Simulation summary

| Compound | Symmetry | Theory | Remark | Result |
|---|---|---|---|---|
| TlCoF3 | P4/mmm, #123 | PBEsol | doubtful: it relaxed to a cell whose proportions differ from the given one's by over 8% | magnetic moment per atom 0.00 μ_B/atom |
| Ca2SF2 | P-3m1, #164 | LDA | - | theoretical E_gap 3.41 eV |
| Ca4N4ClF | C2, #5 | PBEsol | - | formation enthalpy -1.49 eV atom⁻¹ |
| Li3MgO | Pm-3m, #221 | MACE-MPA-0 (machine-learned potential) | - | aggregate compressional wave velocity VP 6.846 km/s; transverse sound velocity vt of the polycrystalline aggregate 3.982 km/s; Debye temperature ΘD from the average sound velocity 547.9 K |